Simulation summary

La2ScPd4Si3 (P-4m2) by r2SCAN => density of states within about 0.4 eV of the Fermi level 0.603 states/eV per atom
NdSc₃O₈ (No. 8) by HSE06 => mean electron effective mass 1.78 electron masses
YScAgCu (P4mm), Cd substituting for Cu, 1 in 8 by r2SCAN => lattice constant a 3.426 Å, lattice constant c 7.018 Å, mean distance from the doped site to its 13 nearest neighbours 3.146 Å, change in volume per atom 1.634 %
VO (R-3m), (11-20) surface, 6.6 Å film by r2SCAN => work function 4.15 eV
ordered Hf₀.₅Ti₀.₅B₂(100) surface (No. 119), d_slab = 6.4 Å by PBEsol => work function 4.62 eV
Ti₃MoSi₄ (No. 47), Re_Mo, 1 out of 4 by r2SCAN => lattice constant a 3.492 Å, lattice constant b 4.378 Å, lattice constant c 7.510 Å, mean distance from the doped site to its 12 nearest neighbours 2.740 Å, change in volume per atom -0.314 %
MnPd₉Au₂ (No. 123) by WC => density of states within about 0.4 eV of the Fermi level 1.100 states/eV per atom, largest spin moment on one atom 3.909 μB
Mg₃Y₃Cu₂Ga (No. 189), Cd_Mg, 1 out of 9 by r2SCAN => density of states within about 0.4 eV of the Fermi level 0.660 states/eV per atom
BNbO₄(110) surface (No. 216), d_slab = 8.1 Å by r2SCAN => ionization potential 6.12 eV
calcium pyroniobate (Ca₂Nb₂O₇) (No. 227), Y_Ca, 1 out of 8 by MACE-MPA-0 (machine-learned potential) => substitution energy -1.43 eV
MgLa₂Sn₉ (No. 123), neutral V_Sn (site 2 of 4), 24-atom supercell, elemental reference states by BEEF-vdW (remark: doubtful: it includes the strain energy of another functional's geometry) => formation energy 0.92 eV
Ru₃Co(0001) surface (No. 194), d_slab = 4.2 Å by r2SCAN => density of states within about 0.2 eV of the Fermi level 1.181 states/eV per atom, spin polarisation near the Fermi level 19.48 %, largest spin moment on one atom 2.124 μB
K₃TeH (No. 221), S_Te, 1 out of 8 by r2SCAN => calculated widest gap near the Fermi level 3.521 eV, calculated gap between filled and empty levels 3.521 eV
Rb₂CaBr₄ (No. 12) by HSE06 => shortest distance between two atoms 2.871 Å
double perovskite Sr2AlTaO6 (Fm-3m), Fe substituting for Ta, 1 in 4 by HSE06 => substitution energy 8.37 eV
Ta₂VSi₂ (No. 127), Cr_V, 1 out of 6 by r2SCAN (remark: doubtful: the cells may be in different spin or electronic states, so their differences needn't come from the stated change) => lattice constant a 6.479 Å, lattice constant c 3.541 Å, mean distance from the doped site to its 4 nearest neighbours 2.529 Å, change in volume per atom 0.241 %
tricalcium dinitride (Ca₃N₂) (No. 12), (100) slab, d_slab = 19.4 Å by r2SCAN => surface energy 0.92 J/m²
hexagonal gadolinium(III) hydride (No. 165), neutral Liᵢ, 24-site supercell by HSE06 (remark: doubtful) => spin polarisation near the Fermi level 20.15 %
FrYO2 (P63/mmc), (11-20) surface, 3.5 Å film by PET-MAD-S 1.6 (machine-learned potential) => surface energy 0.42 J/m²
Ti₆Rh₇Al₁₆ (No. 225) by LDA => density of states within about 0.4 eV of the Fermi level 0.575 states/eV per atom
IrCoCu₂Al₆ (No. 156), neutral V_Co, 40-site supercell by r2SCAN => mean outward shift of the defect site's first shell of neighbours 0.039 Å, largest shift of a host atom 0.187 Å
TaNb₄VN₆ (No. 146), neutral antisite vanadium on the Ta sublattice, 48-atom supercell, elemental reference states by r2SCAN+SOC => formation energy 0.33 eV
ScCoP(010) surface (No. 62), d_slab = 7.4 Å by r2SCAN => electron affinity 3.89 eV
Cs₂MoBr₆ (No. 225), S_Br, 1 out of 24 by PBEsol => substitution energy 0.70 eV